First-principles data

polar orthorhombic (Pca21) HfO2 with Sr on 3.12% of the cation sites, compensating vacancies on 1.56% of the O sites and uncompensated vacancies on 1.56% of the O sites, stress-free, one quasi-random Hf31SrO62 cell
functional: DFT-HSE06
remark: not checked against measurements
ε_r^S (static, mean): 21.1
ε_∞ (mean): 4.50
clamped static relative permittivity along a (long axis): 18.7
ε_b at fixed strain (static): 22.3
static relative permittivity ε_r along the polar c-axis at constant strain: 22.4

P21/c HfO2 with 6.25% of the cations replaced by Tm, charge-balanced by O vacancies at 1.56% site concentration, zero pressure, one Hf30Tm2O63 SQS
functional: DFT-HSE06
ε_r^S (static, mean): 16.8
smallest principal component of the clamped static dielectric tensor: 14.3
intermediate principal low-frequency dielectric constant at constant strain, ionic plus electronic: 17.3
ε_max^S (static, largest principal value): 18.7